Computed values

CoPtNi2Si4 (space group Pm) (uniaxially strained by +1.6% along [100]) was studied in DFT (PBEsol), where its average DOS within approximately ±0.2 eV of the Fermi level equals 0.274 states/eV per atom, its elastic strain energy equals 1.373 meV/atom and its uniaxial stress (tension positive) equals 2.120 GPa. Within HSE06@PBE, Na3ClI2 (space group P-3m1) (+3% biaxial strain in the (0001) plane, other dimensions held) is found to have a theoretical smallest direct gap of 4.165 eV. Within PET-OMat-S (machine-learned potential), Mo2PtNi (space group Pmmm) is found to have an E_f of -0.15 eV per atom. LaMnFeGe2 (space group I-4m2) (uniaxially strained by +3% along [110]) was studied in DFT (PBEsol), where its theoretical band gap Eg equals 0.00 eV. In2PSb (space group R3m) (uniaxially strained by -0.75% along [0001]) was studied in vdW-DF-cx, where its volume equals 30.5 Å³/atom. Within DFT-LDA, MoWO5 (space group Pmc21) is found to have an average DOS within approximately ±0.4 eV of the Fermi level of 0.354 states/eV per atom. Within DFT (PBEsol), W2MoN3 (space group P-6m2) (uniaxially strained by -1% along [1-100]) is found to have an average DOS within approximately ±0.2 eV of the Fermi level of 0.535 states/eV per atom, an elastic strain energy of 1.880 meV/atom and a uniaxial stress (tension positive) of -5.605 GPa. ZnAl6SnN8 (space group Pm) (uniaxially strained by -1.5% along [010]) was studied in HSE06@PBE, where its theoretical smallest direct gap equals 3.539 eV. Within PBE+U, NaTi2Cr6O13 (space group R-3) is found to have a unit cell dimension a of 7.849 Å and a unit-cell edge length c of 14.10 Å. Within DFT (PBE), C16 Zr2Ni (space group I4/mcm) (uniaxially strained by -3% along [100]) is found to have a unit-cell edge length c of 5.274 Å, a ρ of 7.259 g/cm³, a mean nearest-neighbor separation of 2.694 Å, a shortest center-to-vertex distance in the Zr coordination polyhedron of 2.723 Å, a longest Zr bond length in the first coordination shell of 3.490 Å and a mean strain normal to the load axis of 1.365 %. In experiments on unstrained Zr2Ni (I4/mcm), the density is 7.234 g/cm³ (single crystal, 293 K). In experiments on unstrained Zr2Ni (I4/mcm), a = 6.477, c = 5.241 Å. SnS2O6 (space group Pa-3) was studied in SevenNet-l3i5 (machine-learned potential), where its bulk modulus B0 equals 43 GPa. Within DFT (PBE), hafnium orthosilicate (space group Cmmm) (-1% (001) biaxial strain) is found to have an elastic strain energy of 3.159 meV/atom and an average of the two in-plane principal stresses (tension taken as positive) of -4.614 GPa. Within SevenNet-0 (machine-learned potential), Fe4PtNi5 (space group P2/m) (-3% (100) biaxial strain) is found to have a volume of 11.4 Å³/atom. Within DFT (PBEsol), a sheet of SnGeSSe (+1% uniaxial strain along a shortest lattice vector) is found to have a resulting in-plane strain in the transverse direction of -0.820 %. Within DFT (r2SCAN), Ga2Al3Sb5 (space group I-4m2) (at 6 GPa) is found to have a volume of 26.8 Å³/atom. Within PET-OMat-S (machine-learned potential), BaZrAu4Al4 (space group P4mm) is found to have a volume of 20.8 Å³/atom.